DFT results

S₃₀Se₂₆Ge₂₃As₂₁ glass by r2SCAN with HSE06's shift (remark: a learned potential made the glass) → refractive index at 1550 nm 2.529
Sb₅₀Se₃₅Ge₁₅ glass by r2SCAN with HSE06's shift (remark: a learned potential made the glass) → refractive index at 1550 nm 4.756
Ge₃₀Se₃₀Te₄₀ glass by r2SCAN with HSE06's shift (remark: a learned potential made the glass) → refractive index at 1550 nm 3.467
Te₄₇Ga₂₇Se₂₁Ge₅ glass by r2SCAN with HSE06's shift (remark: a learned potential made the glass) → refractive index at 1550 nm 3.671
Te₅₅Se₄₀Ge₅ glass by r2SCAN with HSE06's shift (remark: a learned potential made the glass) → refractive index at 1550 nm 4.133
amorphous Sb40Ge30S30 by r2SCAN with HSE06's shift (remark: a learned potential made the glass) → refractive index at 1550 nm 4.600
S₅₀Sb₃₃Se₁₀Ge₇ glass by r2SCAN with HSE06's shift (remark: a learned potential made the glass) → refractive index at 1550 nm 2.767
Te₄₂Ge₂₉Si₂₁Ga₈ glass by r2SCAN with HSE06's shift (remark: a learned potential made the glass) → refractive index at 1550 nm 4.008